First-principles data

Crystal; Symmetry; Theory; Remark; Formation energy from the elements [eV atom⁻¹]
Mn4ZnSSeTe3; Cm, monoclinic; DFT-HSE06; not the ground state; -0.80
MgV4AlC2; P-6m2, hexagonal; DFT-PBEsol; -; -0.44